Calculated properties

With B2GP-PLYP-D3(BJ)//ωB97X-D3(BJ), we obtain for the gas-phase dissociative ionization e⁻ + Si(OtBu)2 → Si(OtBu) + OtBu⁺ (rearranged) + 2 e⁻ (remark: not checked against measurements) a thermodynamic threshold (T = 0 K) of 10.64 eV. Calculations on the gas-phase dissociative ionization e⁻ + TaMeCl3 → TaMeCl2 + Cl⁺ + 2 e⁻ with ωB97M-V//ωB97X-D3(BJ) (remark: not checked against measurements; a ground state's spin is unsure) yield a thermodynamic threshold (T = 0 K) of 17.63 eV. Calculations on electron-impact ion-pair formation from gas-phase GaHBr giving GaH⁺ and Br⁻ with r²SCAN-D4//ωB97X-D3(BJ) (remark: not checked against measurements) yield a thermodynamic threshold (T = 0 K) of 7.67 eV. With CCSD(T)//ωB97X-D3(BJ), we obtain for the gas-phase dissociative electron attachment e⁻ + ZnFI → ZnI⁻ + F (remark: not checked against measurements) a thermodynamic threshold (T = 0 K) of 2.88 eV. With B2GP-PLYP-D3(BJ)//ωB97X-D3(BJ), we obtain for the reaction GeOI<sub>2</sub>(g) + e⁻ → GeOI⁺(g, rearranged) + I⁻(g) + e⁻ (remark: not checked against measurements) a thermodynamic threshold (T = 0 K) of 7.41 eV. Calculations on dissociative electron capture by gaseous HNO<sub>3</sub> to give HONO⁻ and atomic oxygen (parent molecule: nitric acid) with B2GP-PLYP-D3(BJ)//ωB97X-D3(BJ) (remark: not checked against measurements) yield a thermodynamic threshold (T = 0 K) of 2.70 eV. Calculations on the gas-phase reaction e + RhCl(CO) → Rh(CO) + Cl⁺ + 2e with r²SCAN-D4//ωB97X-D3(BJ) (remark: not checked against measurements; a ground state's spin is unsure) yield a thermodynamic threshold (T = 0 K) of 16.56 eV. With r²SCAN-D4//ωB97X-D3(BJ), we obtain for the gas-phase ion-pair formation e⁻ + Ti(NMe2)2(OH)2 → Ti(NMe2)2(OH)⁺ + OH⁻ + e⁻ (remark: not checked against measurements) a thermodynamic threshold (T = 0 K) of 9.10 eV. Calculations on the reaction HfH<sub>4</sub>(g) + e⁻ → HfH<sub>3</sub>(g) + H⁻(g) with B2GP-PLYP-D3(BJ)//ωB97X-D3(BJ) (remark: not checked against measurements) yield a thermodynamic threshold (T = 0 K) of 2.80 eV. Calculations on the gas-phase ion-pair formation e⁻ + HfCpH → HfCp⁺ + H⁻ + e⁻ with CCSD(T)//ωB97X-D3(BJ) (remark: not checked against measurements; a ground state's spin is unsure; a structure keeps a stray imaginary mode) yield a thermodynamic threshold (T = 0 K) of 8.38 eV. With ωB97M-V//ωB97X-D3(BJ), we obtain for the SnF<sub>3</sub>⁺ + Br + 2e⁻ channel in electron ionization of gaseous SnF<sub>3</sub>Br (remark: not checked against measurements) a thermodynamic threshold (T = 0 K) of 13.11 eV. With B2GP-PLYP-D3(BJ)//ωB97X-D3(BJ), we obtain for the gas-phase dissociative ionization e⁻ + COS → CS + O⁺ + 2 e⁻ (remark: not checked against measurements) a thermodynamic threshold (T = 0 K) of 20.64 eV.